Calculated properties

N vacancy complexed with H near the interface of coherently strained Al0.25Ga0.75N on GaN(0001), 1.6 Å into the Al0.25Ga0.75N from interface 2, the N face, (000-1), of GaN against Al0.25Ga0.75N / HSE06 (remark: one site in one model; the passivant doesn't stay bonded at the defect; not checked against measurements) / binding energy (positive if bound) relative to interstitial H 5.0 Å into the Al0.25Ga0.75N (Fermi level at the VBM of GaN) 0.08 eV / binding energy (positive if bound) relative to interstitial H 5.0 Å into the Al0.25Ga0.75N (Fermi level at mid-gap of GaN) 0.97 eV